Computed values

* InGaZnO4 (amorphous, quench rate = 3 K/ps), O atom (bonded to 1 In, 1 Ga and 1 Zn; 3.99 Å from the defect) at an O vacancy holding one H (charge -1; as H on metal; the missing O was bonded to 2 In, 1 Ga and 1 Zn; nearest metals In at 1.3 Å, In at 2.1 Å, Ga at 2.3 Å, Zn at 2.7 Å and Ga at 3.4 Å): HSE06 on r2SCAN geometries (remark: such values missed their lab check; a learned potential made the glass; metals trap two of the electrons, and in HSE06 such forms are almost never as stable as charge +1) nuclear quadrupole coupling constant C_Q of ¹⁷O 3.76 MHz